Calculated properties

Crystal	Case	Method	Remark	Result
a-Si3N4 with 4.3 NH2/nm² and 4.3 NH/nm²	reaction MoOF4 → MoOF3* + F* (opening one of the surface's Si-N bonds), 1.16 nm² cell	optB88-vdW//r2SCAN+rVV10	not checked against measurements; its edge-sharing tetrahedra may be unusually reactive; one patch of a glass that a learned potential made; the slab has a lower form	reaction energy to the adsorbed products, relative to the separated reactants -1.65 eV
GaN (0001) (otherwise H-covered, in-plane strain: +3.0%)	reaction CH3* + H* → CH4(g) (recombinative desorption) at two neighbouring top atoms (Ga-CH3 and Ga-H), H on three top atoms in four, 1.11 nm² cell	RPBE//r2SCAN+rVV10	not checked against measurements	net reaction energy to the desorbed, separated products 1.31 eV; ΔE(ads. products), pre-desorption reaction energy 1.48 eV; energy required to desorb the gaseous product -0.17 eV
dissociation of adsorbed Nb(CH3)3Cl into Nb(CH3)3* and Cl* on Si-terminated NbSi2(10-12)	-	rev-vdW-DF2	this method puts whole depositions too far uphill; the surface itself rearranges	energy of reaction with all species adsorbed separately -0.47 eV
reaction MoO(acac)2(OH)* → MoO(acac)2* + OH* on Mo(321)	acac: acetylacetonate	RPBE//rev-vdW-DF2	this method puts whole depositions too far uphill	energy of reaction with all species adsorbed separately -0.63 eV
amorphous SiO2 with 4.1 OH per 100 Å² of surface	reaction [C4H10O3P]* + Mo(cht)(CO)3 → [C4H10O3P]Mo(cht)(CO)2* + CO (Mo(cht)(CO)3 = tricarbonyl(cycloheptatriene)molybdenum) at a full inhibitor layer of butylphosphonic acid (bound by BuPO3H2 + OH* → PC4H10O3* + H2O; 3.4 per nm²), 1.45 nm² cell	HSE06-D3(BJ)//r2SCAN+rVV10	not checked against measurements; one patch of a glass that a learned potential made; the slab has a lower form	reaction energy to the adsorbed products, relative to the separated reactants 0.64 eV
the reaction CHCCHCCCH* + O* → CHCCCHCC* + OH* on Ru(10-11)	-	optB88-vdW//rev-vdW-DF2	not checked against measurements	energy of reaction with all species adsorbed separately 0.56 eV
bare platinum(111)	reaction [C5H7O2]* + Ru(tmm)(CO)3 → [C5H7O2]Ru(tmm)(CO)2* + CO (Ru(tmm)(CO)3 = tricarbonyl(trimethylenemethane)ruthenium) at a full inhibitor layer of acetylacetone (enol) (bound by Hacac → C5H7O2* + ½ H2; 2.4 per nm²), 1.67 nm² cell	rev-vdW-DF2//r2SCAN+rVV10	not checked against measurements	reaction energy to the adsorbed products, relative to the separated reactants 0.90 eV; overall reaction energy, separated reactants to separated products 1.06 eV
the reaction CH3F* → CH3* + F* on Al-terminated θ-CuAl2(001)	-	optB88-vdW//rev-vdW-DF2	not checked against measurements	energy of reaction with all species adsorbed separately -2.56 eV
surface reaction Ni(CH3CH(CH3)NCHCNCH(CH3)CH3)(ads) → Ni(ads) + CH3CH(CH3)NCHCNCH(CH3)CH3(ads) on NiSi2(111) (Si termination)	-	RPBE//rev-vdW-DF2	this method puts whole depositions too far uphill	energy of reaction with all species adsorbed separately -0.02 eV
reaction Mo((CH3)3CN)(N(CH3)2)* → Mo(N(CH3)2)* + (CH3)3CN* on Si-terminated hexagonal MoSi2(10-11)	-	r2SCAN+rVV10//rev-vdW-DF2	this method puts whole depositions too far uphill	energy of reaction with all species adsorbed separately -0.27 eV
CHCHCCO* fragmentation step giving CHCHC* + CO* on an Ir(111) slab	-	optB88-vdW//rev-vdW-DF2	not checked against measurements	energy of reaction with all species adsorbed separately -0.89 eV
Si0.5Ge0.5(100)-2×1 with one Cl saturating the dangling bond of each dimer atom	etch step (*Si)GeCl3 → *SiCl + GeCl2(g) (GeCl2 leaving; once the site has reacted with 2 HCl), at the Ge that starts bonded to Cl at 2.15, Cl at 2.16, Cl at 2.16 and Si at 2.45 Å, whose 2.16 Å bond breaks, whose 2.45 Å bond breaks, 1.22 nm² cell	r2SCAN+rVV10	not checked against measurements; includes the strain of a crowded layer; may include the relief of strain in an etched pit; one random arrangement of the alloy	reaction energy (to the adsorbed products, before desorption) -0.13 eV
the reaction Rh(CH2CHCH2)2(CH2CHCH)* → Rh(CH2CHCH2)2* + CH2CHCH* on Si-terminated MnP-type RhSi(011) (axes b < a < c)	-	optB88-vdW//rev-vdW-DF2	this method puts whole depositions too far uphill	energy of reaction with all species adsorbed separately -0.73 eV
reaction Ti(N(CH3)2)(NH2)(Cp)* → Ti(N(CH3)2)Cp(NH)* + H* on N/Ti-terminated TiN(100)	-	rev-vdW-DF2	this method puts whole depositions too far uphill	energy of reaction with all species adsorbed separately 0.34 eV
Cl-transfer step from adsorbed BHCl to the Rh(111) surface, BHCl* → BH* + Cl*	-	RPBE//rev-vdW-DF2	not checked against measurements	energy of reaction with all species adsorbed separately -0.69 eV
adsorbate-free amorphous InGaZnO4	etch step HCl(g) → Cl (on 2 Zn) + H (on 1 O) (HCl splitting its H-Cl bond, starting over In and O), 1.16 nm² cell	ωB97M-V//r2SCAN+rVV10	not checked against measurements; one patch of a glass that a learned potential made	E(product) − E(separated reactants) -2.66 eV
reaction Si2H6* → 2 SiH3* on Si-terminated CoSi2(111) precovered with 16.1 Si per nm²	1.12 nm² cell	optB88-vdW//rev-vdW-DF2	not checked against measurements	energy of reaction with all species adsorbed separately -1.17 eV
Si-rich a-SiN:H with 13 at.% H (Si52N56H16 model)	reaction Si-H + HF → Si-F + H2 of one molecule with one Si-H bond, at one 1.47 Å bond picked for a low transition state, with the attacked Si bonded to 1 H and 3 N, and the leaving H to 1 Si	r2SCAN+rVV10	this method missed its lab check on reaction energies; the glass is a bond-switching model	E(reacted glass) + E(gas-phase by-product) − E(pristine glass) − E(gas-phase reactant) -1.45 eV
elementary step CHCHCHCHCHCH* → 2CHCHCH* on the Cu(111) surface	-	rev-vdW-DF2	not checked against measurements	energy of reaction with all species adsorbed separately 1.24 eV
reaction CH2NH* → CHNH* + H* on Si-terminated ZrSi2(021) (axes c < a < b)	-	r2SCAN+rVV10//rev-vdW-DF2	not checked against measurements	energy of reaction with all species adsorbed separately -0.05 eV
the reaction SiH3SiH2SiH2* → SiH3SiH2* + SiH2* on Si-terminated IrSi(011) (axes b < a < c)	-	optB88-vdW//rev-vdW-DF2	not checked against measurements; an adsorbate has partly split	energy of reaction with all species adsorbed separately -1.06 eV
amorphous HfO2 with 6.7 OH per 100 Å² of surface	reaction HfI4 → HfI3* + I*, 1.19 nm² cell	HSE06-D3(BJ)//r2SCAN+rVV10	not checked against measurements; one patch of a glass that a learned potential made	reaction energy to the adsorbed products, relative to the separated reactants -3.09 eV
otherwise hydrogen-terminated Si(110) surface	reaction InCl3(g) → InCl2* + Cl* (dissociative adsorption) at two bonded surface atoms (bare Si and bare Si), 1.25 nm² cell	HSE06-D3(BJ)//r2SCAN+rVV10	not checked against measurements	energy of the product relative to the separated reactants -3.27 eV
reaction CH2C* → CH2* + C* on N-terminated ε-TaN(10-11)	-	rev-vdW-DF2	not checked against measurements	energy of reaction with all species adsorbed separately 0.40 eV
SiOₓ (amorphous, x = 1.5, cell formula Si44O66)	reaction Si-Si + H2O → Si-OH + H-Si of one molecule with one Si-Si bond, at one 2.31 Å bond picked as typical, with the attacked Si bonded to 1 O and 3 Si, and the leaving Si to 3 O and 1 Si at angles of 105°, 111° and 116° to the bond	r2SCAN+rVV10	this method missed its lab check on reaction energies; the glass is a bond-switching model	energy change on reaction, starting from the free gas and the gas-free glass (negative when favoured) -0.36 eV
clean (001) surface of C54-TiSi2	reaction MoCp2H2 → C10H11Mo* + H* (by C-H scission, with further changes of bonds; MoCp2H2 = bis(cyclopentadienyl)dihydridomolybdenum), 1.57 nm² cell	r2SCAN+rVV10	not checked against measurements; other bonds change too; the slab has a lower form	reaction energy to the adsorbed products, relative to the separated reactants -2.60 eV
formation of TiBr* and HBr* from TiBr2* and H* on the silicon-terminated TiSi(210) surface (indexed with b < c < a)	-	rev-vdW-DF2	this method puts whole depositions too far uphill	energy of reaction with all species adsorbed separately 2.33 eV
elementary step Hf(NH3)Cl2* → Hf(NH2)Cl2* + H* at the Hf/N-terminated (100) surface of HfN	-	RPBE//rev-vdW-DF2	this method puts whole depositions too far uphill; the program warned about an electronic state	energy of reaction with all species adsorbed separately -0.79 eV
*CH3CH + *O → *CH3C + *OH on Ni(111)	-	r2SCAN+rVV10//rev-vdW-DF2	not checked against measurements	energy of reaction with all species adsorbed separately -0.49 eV
reaction Si(CH3)(OC(CH3)(CHC(CH3)(O)))* → acac* + SiCH3* on Co(0001)	acac: acetylacetonate	r2SCAN+rVV10//rev-vdW-DF2	not checked against measurements	energy of reaction with all species adsorbed separately 0.24 eV
the reaction cyclo[C(CH2CH3)(SiH3)CHCHCHCH]* → (EtCp)* + SiH3* on Ru/Si-terminated CsCl-type RuSi(110)	-	r2SCAN+rVV10//rev-vdW-DF2	not checked against measurements	energy of reaction with all species adsorbed separately 0.00 eV
amorphous Al2O3 with 7.2 OH per 100 Å² of surface	reaction Mo(CO)6 → Mo(CO)5* + CO at a full inhibitor layer of iodoethane (bound by EtI + H* → C2H5* + HI; 4.5 per nm²), less one molecule per cell,, 1.11 nm² cell	r2SCAN+rVV10	not checked against measurements; one patch of a glass that a learned potential made; the separated products may be too high; the slab has a lower form	overall reaction energy, separated reactants to separated products 0.51 eV